Simulation summary

- LaPt2Si2 [P4/nmm], (111) surface: r2SCAN E_vac − EF 3.98 eV